First-principles data

Q: What does rVV10 give for TiPtSe₄ (space group P2/m, #10)?
A: The average distance from the Pt site to its 6 nearest neighbors is 2.581 Å.

Q: What does PBE+D3(BJ) give for HfPtS₄ (space group C2/m, #12)?
A: The average distance from the Pt site to its 6 nearest neighbors is 2.423 Å.

Task: estimate the DFT-PBE result for MnPtS₂ (space group C2/m, #12).
Answer: average distance from the Pt site to its 6 nearest neighbors 2.561 Å